DFT results

We ran HSE06-D3(BJ)//r2SCAN+rVV10 with a ωB97M-V cluster correction on the etch step (*O)3Si(CH3) + HCl(g) → (*O)2SiCl(CH3) + *OH (HCl breaking the Si-O back bond) on amorphous SiO₂ surface bearing 4.1 Si-CH₃ groups per square nanometer (at the Si that starts bonded to O at 1.61, O at 1.64, O at 1.66 and C at 1.84 Å, whose 1.66 Å bond breaks, 1.45 nm² cell) (remark: not checked against measurements; one patch of a glass that a learned potential made; one site of one small amorphous model) and found that its reactant adsorption energy (negative if bound) is -0.37 eV.

When polar orthorhombic (Pca21) HfO₂ with Ca on 3.12% of the cation sites and compensating vacancies on 1.56% of the O sites ((111) film at +3% biaxial strain, one quasi-random Hf31CaO63 cell, uniform polarization reversal with the polar and spacer layers swapping roles) is calculated with r²SCAN (remark: not checked against measurements), the energy difference between the reversed and initial states at fixed dopant positions is 7.0 meV per formula unit and the spontaneous polarisation along c, taken as half the switched charge is 38.6 μC cm⁻².

We ran rev-vdW-DF2 on the reaction H2* + Cl* → HCl* + H* on Al/Co-terminated CoAl(110) (remark: this method missed its lab check; only an estimate, as no saddle converged) and found that its Ea relative to separately adsorbed reactants is 1.33 eV.

We ran rev-vdW-DF2 on SiClI₃ adsorbed on the Si-terminated TaSi₂(10-12) surface and found that its change in zero-point vibrational energy (ZPVE) upon adsorption is 0.01 eV, its Bader charge on the adsorbate (net) is -0.04 e, its work-function difference between the surface with and without the adsorbate, one adsorbate per 1.53 nm² is -0.36 eV and its highest-frequency harmonic mode of the adsorbate is 528 cm^-1.

When a vacancy of O at the 180° domain wall on (11-20) in R3c LiNbO3 (the Y wall, charge +2, defect at (0.875, 0.25, 0.625) of the non-polar parent's rhombohedral cell, one defect per 82 Å² of wall) is calculated with PBEsol on r2SCAN+rVV10 geometries (remark: not checked against measurements; uncorrected for its images' field, which can attract the wall), the easier-direction activation barrier for a domain-wall step across the defect is 0.016 eV, the Ea for the wall step through the defect, harder direction is 0.048 eV, the overall energy barrier for the domain wall to pass the defect, easier direction is 0.283 eV and the Ea for domain-wall motion past the defect (overall, hard direction) is 0.328 eV.

When an H atom (neighbours Zn at 1.83 Å (which has 5 O), Ga at 2.04 Å (4 O); nearest O at 2.30 and 2.33 Å) with the most spin in its sphere at interstitial H (charge 0; as H on metal; nearest metals Zn at 1.8 Å, Ga at 2.0 Å, Zn at 2.7 Å, In at 3.1 Å and Ga at 3.1 Å) in amorphous InGaZnO₄ quenched at 270 K/ps is calculated with HSE06 on r2SCAN geometries (remark: a learned potential made the glass; the structure isn't a minimum in HSE06; this form is never the stable one in HSE06), the one-third of the trace of the ¹H hyperfine tensor is 1072 MHz, the weakest principal hyperfine coupling to the hydrogen-1 nucleus is 1066 MHz, the ¹H hyperfine interaction along the principal axis of second-strongest coupling is 1073 MHz and the largest-magnitude eigenvalue of the ¹H hyperfine matrix is 1077 MHz.

We ran r2SCAN+rVV10 on one He atom in a-Al₂O₃ (remark: not checked against measurements; a learned potential made the glass) and found that its energy barrier for permeation from the gas phase to the highest saddle point on the most favourable path through the glass, median across 5 simulation cells is 1.54 eV, its permeation barrier height ΔE‡ + ΔZPE (highest point of the easiest path through the glass minus the free gas, median of 5 cells) is 1.64 eV, its overall diffusion barrier along the optimal minimum-energy path (MEP) through the glass, referenced to the lowest-energy site (5-cell median) is 1.40 eV and its diffusion barrier height ΔE‡ + ΔZPE (highest point of the easiest path through the glass minus the lowest site, median of 5 cells) is 1.44 eV.

When O-vacancy defect near the interface of an amorphous HfO₂ film on amorphous InGaZnO₄ (6.7 Å into the amorphous InGaZnO4 from interface 2, total charge 0, reaction: the O vacancy + H2 → 2 H on its cations) is calculated with r2SCAN+rVV10 + transition-state theory with a kT/h prefactor (remark: one path at one site in one model; may include a change elsewhere in the stack; the reactants have a lower arrangement; not checked against measurements), the decadic logarithm of the forward rate constant in 1/s, corrected for zero-point energy, at 125 °C is 4.3 and the decadic logarithm of the forward rate constant in 1/s, corrected for zero-point energy, at 400 °C is 8.1.